[LDA] K3As (Fm-3m, #225), biaxially strained by +2% in the (110) plane: calculated energy gap = 0.56 eV
[PBE] GaAlNP (P3m1), +0.8% biaxial strain in the (0001) plane: strain energy Es = 1.362 meV per atom, mean biaxial stress (tension positive) = 1.726 GPa
[PET-OMat-S (machine-learned potential)] B2 CoAl (Pm-3m, #221): volume per atom = 11.6 Å³ per atom
[PBE] Ti3Mo5CN7 (Cm), +2.4% biaxial strain in the (010) plane: maximum first-shell bond length around titanium = 2.229 Å, strain perpendicular to the (010) plane = -1.577 %
[PBEsol] LaScNiO4 (I4mm, #107), under 4 GPa: magnetization M = 0.06 μB per atom
[PET-OMat-S (machine-learned potential)] γ-Fe (remark: not the ground state): compression modulus = 106 GPa; vs measured: bulk modulus 127 GPa (fcc, zero-pressure term of linear pressure fit, synchrotron X-ray diffraction)
[PBE+D3] LiH2N (P4_2/ncm, #138) (remark: doubtful: it includes the strain energy of another functional's geometry): formation energy per atom = -0.62 eV per atom; vs measured: LiH2N (I-4): formation enthalpy -43.5 kcal/mol (298 K)
[HSEsol] In2Sb4Te9, 2D slab: ionization potential = 5.15 eV